Calculated properties

Calculations on thermal Rh ALD on Rh(111) (Rh(Me-amd)(CO)<sub>2</sub> + CH<sub>3</sub>OH) (doses: 10 Pa for 2 s then 100 Pa for 10 s, with 5 s purges, Me-amd: N,N'-dimethylacetamidinate) with a mean-field microkinetic model on RPBE//rev-vdW-DF2 (worse than guessing on published processes) (remark: this model missed its lab check; the model has no sink for the precursor's carbon, so any that stays limits growth; no sign that the precursor is stable; near this end, growth that counts as self-limited may still rise with the dose) yield an upper edge of the ALD window within the scanned range of 50 to 400 °C of 175 °C. With a mean-field microkinetic model on RPBE//rev-vdW-DF2 (worse than guessing on published processes), we obtain for thermal (plasma-free) ALD of Ru on Ru(10-15), Ru(chd)(CO)<sub>3</sub> + N<sub>2</sub>H<sub>4</sub> chemistry (doses: 10 Pa for 2 s then 100 Pa for 10 s, with 5 s purges, chd: 1,3-cyclohexadiene) (remark: this model missed its lab check; every site acts as a step edge in the model; the precursor already loosens a ligand as it lands; the model has no sink for the precursor's carbon, so any that stays limits growth; no sign that the precursor is stable; the window has gaps; near this end, growth that counts as self-limited may still rise with the dose) an upper edge of the ALD window within the scanned range of 50 to 400 °C of 300 °C. Calculations on thermal ALD of iridium from (ethylcyclopentadienyl)(1,3-cyclohexadiene)iridium(I) and H<sub>2</sub> on Ir(100) (doses: 10 Pa for 2 s then 100 Pa for 10 s, with 5 s purges, chd: 1,3-cyclohexadiene) with a mean-field microkinetic model on optB88-vdW//rev-vdW-DF2 (worse than guessing on published processes) (remark: this model missed its lab check; the model has no sink for the precursor's carbon, so any that stays limits growth; no sign that the precursor is stable) yield an upper edge of the ALD window within the scanned range of 50 to 400 °C of 400 °C.